| formula | case | method | nearest-neighbour Ta–Ir spacing (minimum) [angstrom] | net Bader charge of the Ta solute atom [e] | expansion normal to the boundary relative to the clean boundary [angstrom] |
|---|---|---|---|---|---|
| Ta at the Σ7 (321)[-111] symmetric tilt grain boundary in fcc Ir | substituting for Ir, 3.62 solute atoms per nm² | r2SCAN | 2.62 | 1.77 | 0.06 |